compound, space group, theory, result
La3AuTe2, No. 12, r²SCAN+rVV10, mean Bader basin volume (La) 24.3 Å³; mean Bader basin volume (Au) 38.6 Å³; mean Bader basin volume (Te) 42.0 Å³
La2HfN2Se2, No. 139, r²SCAN shifted to the HSE06 gap, calculated onset above band gap 0.06 eV; onset of direct absorption at 10 per μm 3.04 eV; direct absorption at 589 nm 3.2 per μm; efficiency of an ideal solar cell 0.5 μm thick by direct absorption 25.6 %
Cs3Na2I5, No. 71, r²SCAN+rVV10, nearest neighbours (Na–I) 3.08 Å; nearest neighbours (Cs–I) 3.88 Å
Ba2AsTe4, No. 11, DFT-HSE06, calculated band gap with spin-orbit coupling 0.00 eV